Calculated properties

band alignment (HSE06, as a correction to r²SCAN+rVV10) predicts that the (110) surface of chalcopyrite LiGaTe2 in I-42d (remark: about 0.4 eV less on a face of like energy) has a HSE06 driving force for water oxidation at pH 7 of 0.65 eV.
band alignment (HSE06, as a correction to r²SCAN+rVV10) gives a (110)-oriented surface of Sr₂CaTi₃O₉ in P4/mmm, #123 (remark: about 1.5 eV less on a face of like energy; the crystal distorts in a learned potential) a HSE06 driving force for water oxidation at pH 7 of 1.92 eV.